[GGA-PBEsol] Li2AgAsS4 (No. 121) (remark: without LO-TO splitting): highest-frequency Γ mode without LO–TO splitting = 403 cm⁻¹
[r2SCAN meta-GGA] SrRhSn (No. 129), +2% uniaxial deformation along [110]: lowest optical-branch frequency at the BZ center (negative for an imaginary mode) = 74.79 cm⁻¹
[HSE06 hybrid DFT] B6AsP3Sb2 (P1): calculated smallest direct gap = 1.603 eV
[revTPSS] MgHfCoGa (No. 216), keeping the MgHfRhGa lattice: DOS within ~0.2 eV of EF = 0.603 states/eV per atom, avg. Fermi velocity vF = 3.412 10⁵ m/s, spin polarization near EF = -44.47 %, largest on-site spin moment = 1.067 μ_B
[DFT-LDA] Hf2PtS6 (No. 164), +2% uniaxial deformation along [11-20]: calculated smallest direct gap = 1.292 eV
[optPBE-vdW] Cu2ZnIn2Se5 (Cm): ΔHf = -0.48 eV per atom
[HSE12s] TiHfNbC3 (No. 44): DOS within ~0.2 eV of EF = 0.208 states/eV per atom
[r2SCAN+D3(BJ)-ATM] SrHfO3 (strontium hafnium oxide) (No. 148): calculated electronic band gap = 5.23 eV [measured: SrHfO3 (cubic perovskite, Pm-3m): band gap = 6.1 eV]
[SevenNet-l3i5 (machine-learned potential)] CoGaGe (No. 216): bulk modulus B0 = 109 GPa
[DFT-LDA] InGaMo2O8 (No. 164): average electronic part of the relative permittivity = 3.743, polarization-averaged long-wavelength refractive index = 1.935, extraordinary minus ordinary refractive index = -0.102
[GGA-PBEsol] K2PtP2 (No. 63): cell volume per atom = 25.8 Å^3/atom
[HSE06 hybrid DFT] Cd2Sn2As2BiSb (No. 5), -1.2% uniaxial deformation along [100]: E_strain = 0.841 meV per atom, uniaxial stress (+ tensile, − compressive) = -0.721 GPa
[HSE06 hybrid DFT] KHBr2 (No. 166), -1.2% uniaxial deformation along [1-100] (remark: without LO-TO splitting): highest-frequency Γ mode without LO–TO splitting = 709 cm⁻¹
[GGA-PBEsol] Ca2TeF2 (No. 139): mh* (harmonic average over directions) = 0.499 m₀, Hill-averaged shear modulus GH = 31.05 GPa, isotropic Young's modulus in the Voigt–Reuss–Hill (VRH) scheme = 79.31 GPa, single-crystal elastic constant C11 = 125.8 GPa, single-crystal elastic constant C12 = 23.68 GPa
[HSE06 hybrid DFT] CuAlTe2 (copper aluminium ditelluride) (No. 122), biaxially strained by -1.6% in the (001) plane: out-of-plane strain normal to (001) = 1.783 %
[DFT-LDA] Sc4La (I4/m): calculated electronic band gap = 0.00 eV